{"compound": "O6RhScSr3", "space_group": "R-3c", "system": "Ag dopant on a Sr site, substituted fraction x = 1/12", "method": "HSE06 hybrid DFT", "calculated maximum gap around the Fermi energy [eV]": 3.458, "calculated energy gap between occupied and unoccupied states [eV]": 0.081, "total magnetic moment per cell [Bohr magnetons]": 1, "maximum local spin moment [Bohr magnetons]": 0.274}
{"compound": "Cs2SiH6", "space_group": "P-3m1", "system": "neutral Si vacancy, 54-atom cell", "method": "B1WC", "calculated maximum gap around the Fermi energy [eV]": 2.812, "calculated energy gap between occupied and unoccupied states [eV]": 2.812}
{"compound": "CuO3Ti", "space_group": "P-1", "system": "F dopant on an O site (site 3 of 3), substituted fraction x = 1/18", "method": "DFT (PBEsol)", "calculated maximum gap around the Fermi energy [eV]": 1.189, "calculated energy gap between occupied and unoccupied states [eV]": 0.000}
{"compound": "AlAsGa3P3", "space_group": "Pmm2", "system": "neutral vacancy on the Ga sublattice (site 2 of 3), 32 atoms per supercell", "method": "HSE06 hybrid DFT", "remark": "doubtful: the moment doesn't fit the electron count, so bands are partly filled on this k-mesh", "calculated maximum gap around the Fermi energy [eV]": 1.142, "calculated energy gap between occupied and unoccupied states [eV]": 0.000, "total magnetic moment per cell [Bohr magnetons]": 2, "maximum local spin moment [Bohr magnetons]": 0.412}